First-principles data

At the DFT-r2SCAN level, Ag2AlGaS2Te2 (C2) shows an energy of mixing from AgGaSTe and AgAlSTe in the I212121 structure of 0.696 meV/atom.
At the HSEsol level, the (010) surface plane of GaAl4P4As (Cm) (film thickness 3.9 Å) shows an ionization potential of 6.39 eV.